Simulation summary

1. melt-quenched amorphous InGaZnO4 (quench rate 3 K/ps), O atom (bonded to 1 In and 2 Ga; 3.05 Å from the defect) at an O vacancy holding one H (charge -1; as H on metal; the missing O was bonded to 1 In, 1 Ga and 1 Zn; nearest metals In at 1.7 Å, Ga at 1.8 Å, Zn at 2.1 Å, Zn at 2.8 Å and Ga at 3.1 Å): DFT (r2SCAN) (remark: such values missed their lab check; a learned potential made the glass; metals trap two of the electrons, and in HSE06 such forms are almost never as stable as charge +1) ¹⁷O quadrupolar coupling constant C_Q 4.89 MHz, electric-field-gradient (EFG) asymmetry η 0.58